Simulation summary

With r2SCAN meta-GGA, we obtain for W3ReB4 (space group Imm2) a formation energy per atom of -0.29 eV atom⁻¹.